Computed values

Formula	Space group	Case	Functional	Remark	Result
CH2/RhSi(011) (MnP-type, b < a < c setting, Si-terminated) with 15.2 Si/nm² preadsorbed	-	supercell area of 1.58 nm²	r²SCAN+rVV10//rev-vdW-DF2	the same calculation in rev-vdW-DF2 missed its lab check on clean surfaces; an adsorbed state may be short-lived	formation energy referenced to gas-phase CH4 and H2 0.08 eV; E_ads − E_ads(clean surface), positive if weaker -0.87 eV
c-boron nitride	-	V_N-Si_B associate, most stable configuration of each charge state	r2SCAN meta-GGA	not checked against measurements	lowest eigenvalue of the elastic dipole tensor in charge state 0 (positive for lattice expansion) -13.1 eV; middle principal value of the elastic dipole tensor P_ij at q = 0 (positive = expands the crystal) 18.4 eV; largest principal value of the elastic dipole tensor in charge state 0 (positive for lattice expansion) 18.4 eV
aqueous BF2-OSi(OH)3 + H2O reaction with H3PO4 assistance (B-O cleavage, borosilicate glass cluster model)	-	microsolvated by 3 extra waters, 1 mol/L etchant, associative route	PBE0-D3(BJ)/SMD//B3LYP-D4	this method missed its lab check; the change with temperature is unreliable; a deeper minimum may come first, from which it would be higher	base-10 logarithm of the per-bond Eyring rate in s⁻¹ at 80 °C and an etchant concentration of 1 mol L⁻¹ 5.9; base-10 logarithm of the per-bond Eyring rate in s⁻¹ at 160 °C and an etchant concentration of 1 mol L⁻¹ 7.4
bare tetragonal SrTiO3(001), TiO2-ended	-	ordered monolayer of the thiol C12H26S (R-SH → RS* + H*, R = dodecyl, H* on a surface anion), Γ = 3.3 molecules nm⁻², 1/cell	BEEF-vdW on rev-vdW-DF2 geometries	this kind of calculation missed its lab check; such changes were mostly too negative	work function shift ΔΦ on coating (vacuum-level step, excluding band bending) 0.26 eV
zinc-blende gallium arsenide	-	V_Ga-S_As associate, charge 0, spin 1, about Cs symmetry, nucleus: As with 4 Ga at 2.45 to 2.48 Å, 4.09 Å from the atom with the most spin, mean of 2 alike	PBEsol on HSE06 geometries	the ground state is unsure; the isotropic part lacks core polarization; in a test radical the isotropic part was over 25% off the all-electron value	⁷⁵As isotropic hyperfine coupling constant a_iso 7.31 MHz; axial hyperfine interaction parameter b for ⁷⁵As (where A∥ = a + 2b) 8.10 MHz
gas-phase fragmentation of SnH3(NiPr2)⁺ to neutral SnH3 and a rearranged NiPr2⁺ ion	-	-	ωB97M-V//ωB97X-D3(BJ)	not checked against measurements	dissociation energy D_0 -0.04 eV
amorphous Si52N56H16 (a model of Si-rich SiN:H at 13 at.% H concentration)	-	one H2 molecule, at one cell's bottleneck, in a ring of 7 Si and 5 N atoms, centred 1.3 Å from the nearest atom of the undisturbed glass, closest contact H to H 1.54 Å	rev-vdW-DF2 on r²SCAN+rVV10 geometries	not checked against measurements; the glass is a bond-switching model	activation energy of permeability (peak of the lowest-barrier path across the glass, gas-phase reference) 2.54 eV; migration energy E_m (deepest site to the peak of the lowest-barrier path across the glass) 2.70 eV
OH on Se's site in free-standing monolayer GeSe (puckered)	-	-	r²SCAN+rVV10	such values missed their lab check	(-/+) defect level above the top of the valence band 0.62 eV; (-/+) defect level below the bottom of the conduction band 0.99 eV; Fermi-level position of the +1/-1 charge-state transition, with the vacuum level as zero -4.37 eV
amorphous Ga-Zn-O with Ga:Zn = 5:1	-	O atom (bonded to 2 Ga and 1 Zn; to 3 Ga without the defect; 2.92 Å from the defect) at an O vacancy (charge 0; the missing O was bonded to 2 Ga and 1 Zn; nearest metals Ga at 1.3 Å, Zn at 1.8 Å, Ga at 2.4 Å, Ga at 2.9 Å and Zn at 3.5 Å)	LAK on r²SCAN geometries	such values missed their lab check; a learned potential made the glass	oxygen-17 quadrupolar coupling C_Q 4.33 MHz
amorphous In-Zn-O with In:Zn = 2:1	-	In atom (bonded to 6 O; 3.80 Å from the defect) at an O vacancy holding one H (charge -1; as H on metal; the missing O was bonded to 2 In and 1 Zn; nearest metals In at 1.4 Å, In at 2.0 Å, Zn at 3.1 Å, Zn at 3.2 Å and In at 3.7 Å)	HSE06 on r²SCAN geometries	such values missed their lab check, which had only other elements; a learned potential made the glass; metals trap two of the electrons, and in HSE06 such forms are almost never as stable as charge +1; includes a lasting rearrangement of the glass	C_Q(¹¹⁵In) 222 MHz
gaseous GeCl4(NH3)	-	name: amminetetrachlorogermanium	binary-encounter-Bethe (BEB) theory on G0W0 levels//ωB97X-D3(BJ)	not checked against measurements	total electron-impact ionization cross section Q_ion(100 eV) 19.2 Å²; total electron-impact ionization cross section Q_ion(200 eV) 14.7 Å²; total electron-impact ionization cross section Q_ion(500 eV) 8.41 Å²; total electron-impact ionization cross section Q_ion(1000 eV) 5.03 Å²
4H-SiC	P63mc	Sc on Si's site next to interstitial C, 4H polytype, charge -2, spin 1/2, on the quasi-cubic site of Si, about Cs symmetry, nucleus: Si with 5 C at 1.86 to 1.94 Å, 1.86 Å from the atom with the most spin	HSE06 hybrid DFT	the isotropic part lacks core polarization	isotropic HFCC of ²⁹Si 35.4 MHz; anisotropic ²⁹Si hyperfine constant b (A∥ = a + 2b) -1.62 MHz